At the HSE06, with r²SCAN's spin-orbit correction and a shift set by hand level, Sn2CdO5 (space group Cmcm) (wavelength: 355, thickness: 2000, diameter: 80, bias: 5, gap: HSE06, bands: semilocal, shift: 0.15) (remark: with an input set by hand) shows a calculated band gap in the photodiode of 2.29 eV.